Calculated properties

## tetragonal NpAsS (P4/nmm, No. 129), +0.5% biaxial strain parallel to (001)
r2SCAN+SOC results
electronic density of states near the Fermi level (within about 0.2 eV): 0.671 states/eV per atom
maximum local spin moment: 3.528 μ_B
maximum on-site orbital magnetic moment (absolute value): 1.418 μ_B

## orthorhombic iron diboride (Pmmn, No. 59)
DFT-HSE06 results
remark: doubtful: it includes the strain energy of another functional's geometry
E<sub>f</sub>: 0.19 eV/atom

## orthorhombic Cd<sub>6</sub>SSe<sub>2</sub>Te<sub>3</sub> (Pmm2, No. 25)
DFT-r2SCAN results
lowest zone-center optical phonon frequency (negative if imaginary): 27.56 cm⁻¹

## Fe4STe3 (P4mm), +4.5% biaxial strain in the (001) plane
DFT-HSE06 results
maximum local spin moment: 3.142 μ_B

## rhombohedral Bi<sub>2</sub>S<sub>2</sub>Se (R3m, No. 160)
B1WC results
calculated lowest direct bandgap: 1.018 eV

## orthorhombic BaPd<sub>2</sub>Ga (Pmmn, No. 59)
SevenNet-l3i5 (machine-learned potential) results
E<sub>f</sub>: -0.68 eV/atom

## monoclinic KNaZn<sub>3</sub>O<sub>4</sub> (Cm, No. 8)
optB88-vdW results
remark: doubtful
harmonic average of the effective mass of holes over crystal directions: 1.253 m₀

## trigonal ordered GaTe<sub>0.375</sub>Se<sub>0.625</sub> (P3m1, No. 156), +1.5% biaxial strain parallel to (0001)
PET-MAD-S 1.6+D3(BJ) (machine-learned potential) results
strain energy per atom: 3.765 meV atom⁻¹
mean in-plane normal stress in the tension-positive convention: 1.477 GPa

## monoclinic ordered Cd<sub>2</sub>Sn<sub>0.5</sub>Si<sub>0.5</sub>O<sub>4</sub> (P2/m, No. 10)
DFT-HSE06 results
electron effective mass m*: 0.22 m₀

## trigonal SnAg<sub>3</sub>Au<sub>3</sub>In<sub>5</sub> (P3m1, No. 156)
DFT-r2SCAN results
remark: doubtful
electronic density of states near the Fermi level (within about 0.4 eV): 0.401 states/eV per atom

## Cu2ZnSnSe2Te2 (C2), +0.75% uniaxial strain along [001]
DFT-r2SCAN results
average volume per atom: 25.8 Å3/atom

## tetragonal Mg<sub>2</sub>ZnO<sub>3</sub> (I4/mmm, No. 139), +0.5% biaxial strain parallel to (100)
mBJ results
calculated E<sub>g</sub>: 4.19 eV

## tetragonal CoPt<sub>7</sub>Si<sub>2</sub> (I4/mmm, No. 139)
SCAN results
remark: doubtful: the cell isn't fully relaxed
electronic density of states near the Fermi level (within about 0.2 eV): 0.637 states/eV per atom
spin polarisation of the electronic states near the Fermi level: -33.85 %
maximum local spin moment: 2.362 μ_B

## monoclinic Ba<sub>2</sub>SnTe<sub>3</sub> (C2/c, No. 15)
AM05 results
electron effective mass m*: 0.29 m₀

## cubic ordered Sr<sub>0.5</sub>Ca<sub>0.5</sub>Y<sub>2</sub>O<sub>4</sub> (F-43m, No. 216)
DFT-r2SCAN results
cell length a: 9.701 Å
density: 4.448 g cm⁻³
avg. NN distance r<sub>NN</sub>: 2.292 Å
shortest center-to-vertex distance in the Sr coordination polyhedron: 2.390 Å
distance from Sr to its farthest first-shell neighbor: 2.390 Å

## tetragonal pentatantalum trisilicide
DFT-HSE06 results
electronic density of states near the Fermi level (within about 0.4 eV): 0.363 states/eV per atom

## SrS3 (P-421m)
vdW-DF3-opt2 results
lowest zone-center optical phonon frequency (negative if imaginary): 90.59 cm⁻¹

## monoclinic RbBrI<sub>6</sub> (C2/m, No. 12), at the lattice parameters of CsBrI<sub>6</sub>
DFT-HSE06 results
remark: doubtful
extinction coefficient k at 589 nm: 0.015

## monoclinic Ag<sub>2</sub>CdSiSeTe<sub>3</sub> (Cm, No. 8), P1-type order, 50% pairs of dissimilar atoms
DFT-PBEsol results
average volume per atom: 29.1 Å3/atom

## tetragonal ordered Mg<sub>0.25</sub>Cd<sub>0.5</sub>Hg<sub>0.25</sub>S (I-42m, No. 121), +1.6% uniaxial strain parallel to [100]
vdW-DF3-opt2 results
harmonic average of the effective mass of holes over crystal directions: 0.357 m₀
strain energy per atom: 0.509 meV atom⁻¹
tension-positive uniaxial stress: 0.426 GPa

## orthorhombic Co<sub>2</sub>Au<sub>3</sub>In<sub>2</sub>Bi (Pmm2, No. 25), at 8 GPa
DFT-r2SCAN results
magnetic moment per atom: 0.37 μ_B/atom

## Mo3S2Se4 (Cm), +0.75% biaxial strain in the (001) plane
r2SCAN+D3(BJ) results
distance from Se to its farthest first-shell neighbor: 2.532 Å
(001) out-of-plane strain: -0.233 %

## tetragonal yttrium oxytelluride (I4/mmm, No. 139), +1% biaxial strain parallel to (110)
rSCAN results
remark: doubtful
electron effective mass m*: 1.67 m₀

## trigonal PdPt<sub>2</sub>NiGe<sub>2</sub> (P3m1, No. 156), +1.5% uniaxial strain parallel to [1-100]
DFT (LDA) results
electronic density of states near the Fermi level (within about 0.2 eV): 0.392 states/eV per atom